Computed values

trigonal CsPuSnCl6 [No. 149] by r2SCAN+U → electric field gradient Vzz at Cl 4.95 ×10²¹ V/m², Cl quadrupolar asymmetry parameter ηQ 0.86, Cl NQCC (absolute value) 9.78 MHz, highest NQR transition frequency for Cl 5.46 MHz
monoclinic Sc2HCl3 [No. 12] by r2SCAN+rVV10 → calculated energy gap for the semiconducting spin direction 1.12 eV
GdRuO3 [Pnma] by r2SCAN shifted to the HSE06 gap → calculated absorption onset relative to the band gap 0.06 eV, direct absorption onset at α = 10 μm⁻¹ 1.90 eV, direct optical absorption coefficient α at λ = 589 nm 49 per μm, ideal solar cell efficiency η (thickness L = 0.5 μm, direct absorption) 25.9 %
Ra3GaN3 [P63/m] by r2SCAN+rVV10 → Bader volume averaged over Ra sites 32.9 Å3, Bader volume averaged over Ga sites 14.6 Å3, Bader volume averaged over N sites 19.4 Å3
Sc3IrAg2 [Cmmm] by DFT-r2SCAN → average net Bader charge per Sc atom 1.58 e, average net Bader charge per Ir atom -2.20 e, average net Bader charge per Ag atom -1.27 e
Bi3TiTaO9 [P21] by DFT-r2SCAN → bulk-to-shear modulus ratio 1.35, longitudinal wave speed cL 4.17 km/s, transverse sound velocity 2.54 km/s, Debye-averaged speed of sound 2.81 km/s, Debye temperature TD 353 K, κ_min 0.92 W/(m K)
K2PtP2 [Cmcm] by r2SCAN+rVV10 → E_f -0.63 eV/atom
monoclinic C16H12CoO6 [No. 14] by r2SCAN+rVV10 → average net Bader charge per Co atom 1.45 e, average net Bader charge per H atom 0.06 e, average net Bader charge per C atom 0.32 e, average net Bader charge per O atom -1.23 e
monoclinic technetium(V) oxide [No. 15] by DFT-r2SCAN → electric field gradient Vzz at Tc -4.58 ×10²¹ V/m², Tc quadrupolar asymmetry parameter ηQ 0.76, Tc NQCC (absolute value) 14.3 MHz, highest NQR transition frequency for Tc 2.26 MHz
cubic NiPdPtGa [No. 216] by DFT-r2SCAN → calculated E_gap with SO coupling 0.00 eV
orthorhombic YHf2N3 [No. 71] by DFT-r2SCAN → E_f -1.91 eV/atom
tetragonal Ti2AlSb3 [No. 115] by DFT-r2SCAN → ratio of absorption cross-section to particle volume for a small sphere suspended in water at wavelengths of 400 to 700 nm 8.1 μm²/μm³, ratio of absorption cross-section to particle volume for a small sphere suspended in water at wavelengths of 700 to 1350 nm 4.3 μm²/μm³
LaMnFeO5 [Pbam] by r2SCAN+U → conduction-band density-of-states effective mass 4.1 m0, Nc at 300 K 2.1e+20 per cm³, energy distance to the next-lowest conduction band with the same spin orientation 0.00 eV, energy of the opposite-spin conduction band minimum above the CBM 0.69 eV, valence-band hole effective mass 1.1 m0, hole DOS effective mass 0.99 m0
hexagonal LaW9O28 [No. 183] by r2SCAN+U → on-site magnetic moment m_La -0.05 Bohr magnetons
orthorhombic La2NiRu2 [No. 71] by DFT-r2SCAN → 4d-projected electron count per Ru site in the occupied bands 7.3, occupied Ru 4d band centre relative to EF -2.39 eV
tetragonal Ni4CuGa3 [No. 123] by DFT-r2SCAN → Cu NQCC (absolute value) 10.5 MHz, highest NQR transition frequency for Cu 5.27 MHz
monoclinic BaCu3Ge2 [No. 12] by DFT-r2SCAN → N(EF) 0.38 per eV per atom
monoclinic KGe2Cl6 [No. 12] by r2SCAN+rVV10 → ratio of absorption cross-section to particle volume for a small sphere suspended in water at wavelengths of 400 to 700 nm 24 μm²/μm³, ratio of absorption cross-section to particle volume for a small sphere suspended in water at wavelengths of 700 to 1350 nm 1.4 μm²/μm³
tetragonal Y2RhPt9 [No. 123] by DFT-r2SCAN → 4d-projected electron count per Y site in the occupied bands 2.2, occupied Y 4d band centre relative to EF -3.55 eV, 4d-projected electron count per Rh site in the occupied bands 8.2, occupied Rh 4d band centre relative to EF -2.63 eV, 5d-projected electron count per Pt site in the occupied bands 9.0, occupied Pt 5d band centre relative to EF -3.23 eV
monoclinic Li3PaSn2Se6 [No. 12] by DFT-HSE06 → calculated E_gap 1.52 eV
monoclinic C4H4BrN2NaO3 [No. 15] by r2SCAN+rVV10 → average net Bader charge per Na atom 0.89 e, average net Bader charge per C atom 1.25 e, average net Bader charge per O atom -1.25 e, average net Bader charge per N atom -1.33 e, average net Bader charge per H atom 0.32 e, average net Bader charge per Br atom -0.77 e
Mg4IrPdSi2 [P-6m2] by DFT-r2SCAN → 11 component of the elastic stiffness tensor in Voigt notation 243 GPa, 12 component of the elastic stiffness tensor in Voigt notation 103 GPa, 13 component of the elastic stiffness tensor in Voigt notation 37.7 GPa, 33 component of the elastic stiffness tensor in Voigt notation 145 GPa, 44 component of the elastic stiffness tensor in Voigt notation 64.1 GPa
hexagonal CaInGa4 [No. 191] by DFT-r2SCAN → worst-axis ρ0λ 19.1 ×10⁻¹⁶ Ω m²
TiNbP [Pnma] by DFT-r2SCAN → N(EF) 0.46 per eV per atom